We ran DD-r²SCANH on AlScN₂ (space group No. 123) (biaxially strained by -1.2% in the (001) plane) and found that its computed Eg is 1.68 eV. We ran LAK on PbSe₂ (space group No. 140) (1.5 GPa) and found that its computed min. direct gap is 0.848 eV. We ran r2SCAN on ZnZr2N (space group R3m) and found that its mean density of states in a window of roughly ±0.2 eV centred on EF is 0.488 states/eV per atom, its Fermi-surface average of vF is 3.659 10⁵ m/s, its Drude plasma energy ħω_p averaged over directions is 3.792 eV, its ab-plane unscreened plasma frequency is 4.093 eV, its intraband plasma frequency ωp (E ∥ c) is 3.103 eV and its (ρλ)_avg over directions is 16.16 10⁻¹⁶ Ω m². We ran HSE06 on YCaS₂ (space group No. 194) and found that its mean density of states in a window of roughly ±0.2 eV centred on EF is 0.328 states/eV per atom.